{"compound": "ordered InP₀.₆As₀.₄", "space_group": "R3m, no. 160", "system": "+0.5% strain applied along the [0001] axis", "method": "GGA-PBEsol", "a-axis length [Å]": 4.212, "lattice parameter c [Å]": 51.91, "ρ [g/cm3]": 5.103, "mean NN distance [Å]": 2.572, "minimum first-shell distance around P [Å]": 2.552, "longest P–neighbour distance in the first coordination sphere [Å]": 2.568}